First-principles data

DFT-r2SCAN predicts that InAlN2 in No. 156 (temperature: 300) has a lattice thermal conductivity in its best direction at 300 K by the Boltzmann equation in r2SCAN of 98.34 W/(m K), a mean lattice thermal conductivity with one isotope of each element at 300 K by the Boltzmann equation in r2SCAN of 89.89 W/(m K), a share of the heat-carrying phonons' scattering that is by four-phonon collisions at 300 K by the Boltzmann equation in r2SCAN of 5.2 %, a free path beyond which half of the heat is carried at 300 K by the Boltzmann equation in r2SCAN of 234.1 nm, a lattice thermal conductivity along a at 300 K by the Boltzmann equation in r2SCAN of 98.34 W/(m K) and a lattice thermal conductivity along b at 300 K by the Boltzmann equation in r2SCAN of 98.34 W/(m K).

r²SCAN+rVV10 gives Fe5B2 (11-3) in No. 15 a work function of 4.47 eV.

DFT-HSE06 predicts that Sc2SeS2 in No. 70 (temperature: 300) has a lattice thermal conductivity in its best direction at 300 K by the Boltzmann equation in HSE06 of 5.35 W/(m K), a mean lattice thermal conductivity with one isotope of each element at 300 K by the Boltzmann equation in HSE06 of 5.13 W/(m K), a share of the heat-carrying phonons' scattering that is by four-phonon collisions at 300 K by the Boltzmann equation in HSE06 of 3.9 %, a free path beyond which half of the heat is carried at 300 K by the Boltzmann equation in HSE06 of 59.0 nm, a lattice thermal conductivity along a at 300 K by the Boltzmann equation in HSE06 of 5.35 W/(m K) and a lattice thermal conductivity along b at 300 K by the Boltzmann equation in HSE06 of 5.01 W/(m K).

r²SCANh predicts that PbAl2O5 in Cmcm has a calculated least direct gap of 3.22 eV, a density of 6.17 g/cm³ and an energy above competing phases of 124 meV/atom.